(11-20)-oriented Hf2Ta2C3 surface (R3m), 6.4 Å thick | PBEsol | surface formation energy: 3.43 J m⁻²
(010)-oriented ScNiGa2 surface (Cmcm), 9.5 Å thick | r2SCAN | surface formation energy: 1.44 J m⁻²
LaScNiS3 (P21/m), (010) surface, 9.3 Å film | LDA+U (remark: doubtful: it includes the strain energy of another functional's geometry) | surface formation energy: 1.20 J m⁻²
(110)-oriented Y2RuNi surface (P4/mmm), 11.9 Å thick | r2SCAN (remark: doubtful: it includes the strain energy of another functional's geometry) | surface formation energy: 1.55 J m⁻²